formula & space group & case & theory & remark & highest Γ-point phonon frequency [cm⁻¹] \\
\hline
tetragonal Zn$_{4}$Cu$_{6}$VTa & I4/mmm & +1.2% [110]/[001] shear strain & PBEsol & without LO-TO splitting & 283 \\
trigonal WSeTe & P$\bar{3}$m1 & - & optB88-vdW & without LO-TO splitting & 243 \\
tetragonal RuCrTa$_{2}$ & P4/mmm & - & PBEsol & without LO-TO splitting & 291 \\
Rb2ZnO2 & Ibam & on the lattice of K2ZnO2 & PBEsol & without LO-TO splitting & 513 \\
NiAs-type SnIr & P6$_{3}$/mmc & - & GAM & without LO-TO splitting & 157 \\
tetragonal PdCoMn$_{4}$V$_{6}$ & I4/mmm & - & r2SCAN & doubtful; without LO-TO splitting & 294 \\
orthorhombic Al$_{3}$Ga$_{2}$P$_{4}$As & Imm2 & biaxially strained by +2.4% in the (010) plane & PBEsol & without LO-TO splitting & 444 \\
rhombohedral ZnIr$_{2}$Sr & R$\bar{3}$m & - & r2SCAN & without LO-TO splitting & 251 \\